Computed values

At the DFT-r2SCAN level, an O atom (bonded to 3 Ga; 2.80 Å from the defect) at an O vacancy (charge +2; the missing O was bonded to 2 Ga and 1 Zn; nearest metals Zn at 2.2 Å, Ga at 2.9 Å, Ga at 3.4 Å, Ga at 3.4 Å and Zn at 3.4 Å) in amorphous Ga-Zn oxide (Ga:Zn = 2:1) (remark: not checked against measurements; a learned potential made the glass; includes a lasting rearrangement of the glass; without the cell's charged background, about 0.2 eV higher per unit of positive charge; with the core hole its sign may differ) shows an initial-state contribution to the O 1s binding energy shift from the average over O atoms in the defect-free film of -0.28 eV and a defect-induced initial-state shift in the O 1s binding energy of the same atom of -0.61 eV.